monoclinic HfO2 [P21/c], Y on Hf's site next to a vacancy of O, on the O site with 3 Hf neighbours at a mean 2.08 Å, net spin 1 μB at charge 0 and 0 μB at charge -1; HSE06 + one-dimensional multiphonon theory (remark: other routes probably dominate; depends on where the coupling is taken; such values missed their lab check badly, and real capture can be far faster); direct multiphonon capture cross-section at 300 K (electron capture at charge 0) 1.8e-16 cm²; direct multiphonon capture cross-section at 150 K (electron capture at charge 0) 2.2e-16 cm²; direct multiphonon capture cross-section at 450 K (electron capture at charge 0) 1.6e-16 cm²; direct multiphonon capture coefficient at 300 K (electron capture at charge 0) 1.7e-09 cm³/s; activation energy of the capture cross-section near 300 K (electron capture at charge 0) -0.01 eV